DFT results

OH-terminated α-cristobalite SiO₂(101) with 4.9 single Si-OH groups per nm², band of the O-H stretch of hydrogen-bonded OH bonded to Si (the lower in wavenumber of 2 such; one mode per cell) at the reacting site after the step O-HfCl3* + glycol → O-HfCl2(OCH2CH2OH)* + HCl (earlier: HfCl4 binds at O-H and loses Cl as HCl), computational cell 1.6 nm² in area by rev-vdW-DF2 (remark: not checked against measurements; the product may have lower forms) → out-of-plane IR intensity per cell 260 km/mol